First-principles data

Formula; Symmetry; Case; Theory; Volume per atom [Å³/atom]
Hf3TaPd2Si4; Cm; -; MACE-MPA-0 (machine-learned potential); 16.2
ordered Si0.5Ge0.5; R-3m; +3% biaxial strain in the (11-20) plane; WC; 22.8